First-principles data

Formula, Case, Functional, Remark, min. Ni-Si bond distance [Å], Longest Ni-Si bond distance [Å], Length of the Ni-I bond to the adsorbed species [Å], Length of the Ni-Hf bond to the adsorbed species [Å]
"clean NiSi(010) (Pnma setting, b the shortest axis)", "surface Ni atom (bonded to 4 Si, and to I and Hf of the adsorbate; 0.3 Å above the adsorbate-free surface's top heavy atom) beside intact adsorbed HfI4, surface concentration Γ = 0.89 nm⁻²", r²SCAN+rVV10, "the thin slab distorts; the surface is metastable, as it has a lower form; partly dissociated, with a bond stretched by over 18%; at best metastable, as a reacted form is lower", 2.27, 2.36, 2.62, 2.80